compound  space group  case  theory  average volume per atom [Å3/atom]
AuInTe₂  #1  +1.6% biaxial strain in the (001) plane  MS0  33